Computed values

1. La₆CN₂ [C2/m, no. 12]: r2SCAN+rVV10 mean net atomic charge of La from Bader analysis 0.93 e, mean net atomic charge of C from Bader analysis -1.98 e, mean net atomic charge of N from Bader analysis -1.82 e